DFT results

formula & case & method & remark & shortest Cu–Cu bond [angstrom] & longest Cu-Cu bond distance [angstrom] & Cu(surface)-Sn(adsorbate) bond distance [angstrom] \\
\hline
bare Cu(100) surface & surface Cu atom (bonded to 8 Cu, and to Sn of the adsorbate; level with the adsorbate-free surface's top heavy atom; one of 2 alike) beside reacted Sn(NMe2)4 (split into C6H18N3Sn (on Cu) and C2H6N (on Cu)), coverage 0.99 per nm² & r²SCAN+rVV10 & other products may be lower & 2.46 & 2.61 & 2.66 \\